Calculations on SrCa2O3 in No. 71 with r²SCAN yield a bulk modulus K of 107 GPa. With r²SCAN, we obtain for D0a TiCu3 a G of 58 GPa and a Young's modulus (Y) of 155 GPa. With r²SCAN, we obtain for ordered AlAs0.5P0.5 in No. 115 an E_f of -0.68 eV/atom. With r²SCAN, we obtain for Hf2P in No. 140 a G of 106 GPa and a Young's modulus (Y) of 259 GPa. Calculations on rock-salt BaTe in Fm-3m with HSE06 yield a calculated minimum vertical gap between the valence and conduction bands of 2.71 eV. Calculations on the (10-14) surface of LiCa3OsO6 in R-3c with r²SCAN yield a surface energy σ of 1.34 J/m^2. With r²SCAN, we obtain for TmMn6Sn6 in P6/mmm (remark: 4f moments left out) a magnetic moment of 0.00 Bohr magnetons per atom. Calculations on LiCaPaF8 in I-4 with r²SCAN yield an E_f of -3.95 eV/atom. With r²SCAN, we obtain for CoSn in No. 198 a ρ_calc of 9.28 g/cm3, an E_compound − E_competing phases of 234 meV per atom, an atomisation energy per atom of 3.76 eV/atom and a density of states at the Fermi level of 0.12 per eV per atom. Calculations on AgZnInTe3 in No. 8 with r²SCAN yield an atomic volume of 32.2 Å3/atom. Calculations on Hg3Se2Cl2 in I213 with derived from G0W0 from HSE06 yield an Eg(G0W0) − Eg(HSE06) of 0.63 eV. Calculations on Ag2MgSiSe3S(11-1) in No. 8 with r²SCAN (remark: perhaps lowered by a distortion) yield a surface energy σ of 0.39 J/m^2. Calculations on LaNi2P2 in No. 139 with r²SCAN yield a magnetic moment of 0.00 Bohr magnetons per atom. With r²SCAN, we obtain for Sr3Ni7N4 in No. 71 (remark: the magnetic order is undecided) a maximum local magnetic moment of 0.58 μ_B, a net magnetization of 0.10 T and a spin polarization ratio at the Fermi energy (absolute value) of 32 %. With DD-RSH-CAM, we obtain for KPrSiS4 in P21 (remark: 4f levels left out) a calculated band gap of 4.52 eV. Calculations on UCu2As2 in No. 164 with r²SCAN yield a ρ_calc of 9.11 g/cm3, an E_compound − E_competing phases of -1 meV per atom and a density of states at the Fermi level of 0.34 per eV per atom. With HSE06, we obtain for Cd2Ge2As3P in C2 an E_f of -0.14 eV/atom. With AMSET (on r2SCAN's bands), we obtain for Bi2InSe4I in No. 12 (light: 638, lifetime: 1, gap: HSE06, bands: semilocal, shift: -0.088) (remark: with an input set by hand) a μe in the photovoltaic cell of 54.1 cm² V⁻¹ s⁻¹ and a hole mobility (μh) of the cell's absorber of 5.9 cm² V⁻¹ s⁻¹. With r2SCAN0, we obtain for ScGeTe4 in Cmc21 an atomic volume of 30.9 Å3/atom. Calculations on the (251) surface of Nb4V2Si5 in Ibam with r²SCAN yield a surface energy σ of 2.38 J/m^2. Calculations on Li3SbO4(100) in No. 13 with r²SCAN yield a surface energy σ of 0.82 J/m^2. With r²SCAN, we obtain for AgBr2Cl in No. 8 a bulk modulus K of 21 GPa. With r2SCAN+U+rVV10, we obtain for Cr3MoO6 in No. 146 a magnetic moment of 0.00 Bohr magnetons per atom. Calculations on Li4Ca3Si2N6 in No. 12 with r²SCAN yield an atomic volume of 11.1 Å3/atom.